## SrOs2O6 (P-31m)
HISS results
computed band gap: 0.0 eV

## In5N2P2As (R3m)
TM results
density of states within about 0.2 eV of the Fermi level: 0.083 states/eV per atom

## tetragonal Sc1 Te1 Y1 (P4/nmm)
PET-OMAD-S (machine-learned potential) results
volume: 24 Å³ per atom

## rhombohedral O2 Pb1 V1 (R-3m), -2% axial strain in the [11-20] direction
HSE06 results
computed band gap: 0.0 eV

## ScHf2Rh3 (P4/mmm)
LDA results
density of states within about 0.2 eV of the Fermi level: 0.727 states/eV per atom

## cubic rubidium hexafluoroantimonate (Fm-3m), lattice fixed to that of CsSbF6
DD-PBE0 results
computed smallest direct gap: 13.60 eV

## orthorhombic Ag1 Ni5 (Pmmm), lattice fixed to that of AgCu5
r²SCAN results
lowest optical phonon at the zone centre (negative if imaginary): 85.96 cm⁻¹

## cubic Ni1 Pd1 Sn1 Ti1 (F-43m)
LDA results
density of states within about 0.2 eV of the Fermi level: 0.642 states/eV per atom
mean Fermi velocity: 3.159 10⁵ m/s
elastic constant C11: 178.2 GPa
elastic constant C12: 185.9 GPa
elastic constant C44: 63.42 GPa

## monoclinic Bi1 Sb1 Se1 Te2 (P2/m)
r2SCAN+rVV10 results
computed band gap: 0.3 eV

## trigonal As1 Be1 H1 Mg1 (P3m1), lattice fixed to that of MgBePH
rSCAN results
density of states within about 0.2 eV of the Fermi level: 0.043 states/eV per atom

## rhombohedral calcium hafnate (R-3)
r²SCAN results
static permittivity: 13

## tetragonal Ag1 Al1 Pd1 Pt1 (I4/mmm), lattice fixed to that of PdPtAgGa
HSE06 results
computed band gap: 0.0 eV

## TaWPd6 (Cmmm)
WC results
computed band gap: 0.0 eV

## tetragonal Cu1 Ga2 Pd1 (P4/mmm), lattice fixed to that of PdCuAl2
optB88-vdW results
remark: doubtful
mean Fermi velocity: 10.09 10⁵ m/s

## cubic Laves phase TaCo2
HSE06 results
density of states within about 0.2 eV of the Fermi level: 0.642 states/eV per atom
spin polarisation near the Fermi level: -24.08 %
largest spin moment on one atom: 2.256 μB

## tetragonal Ge1 Si1 Ta2 Ti2 (P4mm)
GGA-PBEsol results
volume: 16 Å³ per atom

## tetragonal Hf4 N3 (I4/mmm)
GGA-PBEsol results
resistivity at 300 K: 33 μΩ cm

## monoclinic Cd2 Li2 Rb2 S1 Se3 (C2)
rMS-RPBEl results
computed band gap: 2.1 eV

## tetragonal Ge1 Mg1 V1 (P4/nmm), pressure: 4 GPa
LDA results
volume: 15 Å³ per atom

## Ta3S2 (I4/mmm)
optB88-vdW results
density of states within about 0.2 eV of the Fermi level: 0.433 states/eV per atom

## wurtzite-derived Mg2PN3, under biaxial strain of +2% in the (100) plane, other dimensions fixed
r²SCAN results
energy relative to the unstrained cell: 9.186 meV/atom
mean in-plane stress, positive in tension: 6.995 GPa

## zinc-blende aluminium phosphide, -1.6% isotropic strain within the (111) plane
MGGAC results
computed band gap: 2.2 eV
experiment: unstrained AlP (F-43m): band gap 2.5 eV (300 K)

## In3NSb2 (I-4m2)
HSE06 results
lowest optical phonon at the zone centre (negative if imaginary): 29.66 cm⁻¹

## TiPd2O6 (P-31m)
r2SCAN+rVV10 results
remark: doubtful
hole mass (harmonic mean over directions): 1.867 m_e